{"compound": "SiO2(101) (α-cristobalite, 4.9 single silanols/nm²)", "system": "reaction O-Pd(acac)* + N2H4 → O-Pd(NHNH2)* + Hacac (co-reactant's ligand exchange; following O-H* + Pd(acac)2 → O-Pd(acac)* + Hacac; the grafted Pd is bonded to one O and one OH of the surface), simulation box cross-sectional area: 1.63 nm2", "method": "r²SCAN+rVV10", "ZPE correction to the activation energy relative to the adsorbed state [eV]": -0.10, "ZPE(TS) − ZPE(separated reactants) [eV]": 0.03, "zero-point energy correction to the reaction energy (separated reactants to separated products) [eV]": 0.02}
{"compound": "zinc-blende AlAs", "system": "Ni substituting for Al, lowest formation energy configuration for each q", "method": "DD-r²SCAN", "remark": "not checked against measurements", "acceptor ionization energy (−/0) [eV]": 0.65, "pressure dependence of the (0/-1) level above EV, d(ET − EV)/dP [meV/GPa]": 18, "pressure coefficient of the (0/-1) transition level relative to the conduction band, as depth below the CBM [meV/GPa]": -37}
{"compound": "a-InGaZnO4", "system": "Ga atom (bonded to 4 O; 2.04 Å from the defect) at an O vacancy (charge +2; the missing O was bonded to 1 In, 1 Ga and 2 Zn; nearest metals Zn at 1.9 Å, Ga at 2.0 Å, Zn at 2.4 Å, In at 2.5 Å and Ga at 3.2 Å)", "method": "LAK on r²SCAN geometries", "remark": "such values missed their lab check; a learned potential made the glass", "C_Q(⁷¹Ga) [MHz]": 30.9}
{"compound": "Ti5Si3", "space_group": "P63/mcm", "system": "interstitial B, most stable site, B next to 6 Ti, B taken from α-rhombohedral B", "method": "PBEsol on rescaled r²SCAN geometries", "remark": "not checked against measurements", "solution energy E_sol excluding zero-point energy [eV]": -1.12}